Simulation summary

| Compound | Space group | System | Theory | Remark | Result |
|---|---|---|---|---|---|
| rhombohedral K<sub>4</sub>ZnP<sub>2</sub> | R-3m | neutral K vacancy (10-fold site), +1% biaxial (0001) strain, 28-atom supercell, elemental reference states | PET-OMat-S (machine-learned potential) | - | formation energy 1.19 eV |
| orthorhombic Si<sub>2</sub>P<sub>2</sub>O | Cmc2<sub>1</sub> | - | DFT-PBEsol | doubtful: it includes the strain energy of another functional's geometry | formation energy -0.81 eV per atom |